First-principles data

BaCa2MnCl8 (space group P2/m) by r2SCAN+U+rVV10 -> EFG V_zz (Ba) 8.36 ×10²¹ V/m², barium electric field gradient (EFG) asymmetry parameter 0.59, unsigned quadrupole coupling constant (QCC) of Ba 47.7 MHz, highest NQR transition frequency for Ba 25.2 MHz, EFG V_zz (Ca) 1.13 ×10²¹ V/m², calcium electric field gradient (EFG) asymmetry parameter 0.16
K3BN2 (space group R-3c, No. 167) by DFT (r2SCAN) -> EFG V_zz (K) -2.38 ×10²¹ V/m², potassium electric field gradient (EFG) asymmetry parameter 0.52, unsigned quadrupole coupling constant (QCC) of K 3.47 MHz, highest NQR transition frequency for K 1.81 MHz, EFG V_zz (B) -3.42 ×10²¹ V/m², boron electric field gradient (EFG) asymmetry parameter 0.00
RbSrVSe4 (space group P21/m, No. 11) by r2SCAN+rVV10 -> EFG V_zz (Rb) 1.56 ×10²¹ V/m², rubidium electric field gradient (EFG) asymmetry parameter 0.02, unsigned quadrupole coupling constant (QCC) of Rb 5.03 MHz, highest NQR transition frequency for Rb 2.51 MHz, EFG V_zz (Sr) 3.75 ×10²¹ V/m², strontium electric field gradient (EFG) asymmetry parameter 0.71
CsAg2GaF6 (space group R-3, No. 148) by DFT (r2SCAN) -> EFG V_zz (Ga) -0.25 ×10²¹ V/m², gallium electric field gradient (EFG) asymmetry parameter 0.00, unsigned quadrupole coupling constant (QCC) of Ga 1.03 MHz, highest NQR transition frequency for Ga 0.517 MHz, EFG V_zz (F) 9.26 ×10²¹ V/m², fluorine electric field gradient (EFG) asymmetry parameter 0.24
Fe3Al (space group Immm, No. 71) by DFT (r2SCAN) -> EFG V_zz (Al) 1.03 ×10²¹ V/m², aluminum electric field gradient (EFG) asymmetry parameter 0.25, unsigned quadrupole coupling constant (QCC) of Al 3.64 MHz, highest NQR transition frequency for Al 1.08 MHz
La4Bi2AsP (space group P2/m, No. 10) by r2SCAN+rVV10 -> EFG V_zz (As) -0.84 ×10²¹ V/m², arsenic electric field gradient (EFG) asymmetry parameter 0.33, unsigned quadrupole coupling constant (QCC) of As 6.35 MHz, highest NQR transition frequency for As 3.23 MHz, EFG V_zz (P) -0.38 ×10²¹ V/m², phosphorus electric field gradient (EFG) asymmetry parameter 0.21
LiTl2PS4 (space group Fddd, No. 70) by r2SCAN+rVV10 -> EFG V_zz (P) -0.30 ×10²¹ V/m², phosphorus electric field gradient (EFG) asymmetry parameter 0.02, EFG V_zz (S) 17.3 ×10²¹ V/m², sulfur electric field gradient (EFG) asymmetry parameter 0.08, unsigned quadrupole coupling constant (QCC) of S 29.0 MHz, highest NQR transition frequency for S 14.5 MHz
Y2MgAu4Si3 (space group P-4m2) by DFT (r2SCAN) -> EFG V_zz (Y) 4.02 ×10²¹ V/m², yttrium electric field gradient (EFG) asymmetry parameter 0.91, EFG V_zz (Mg) -0.70 ×10²¹ V/m², magnesium electric field gradient (EFG) asymmetry parameter 0.00, unsigned quadrupole coupling constant (QCC) of Mg 3.36 MHz, highest NQR transition frequency for Mg 1.01 MHz